Simulation summary

AlI4Na (I-4, tetragonal) by HISS+SOC => calculated E_g 5.1 eV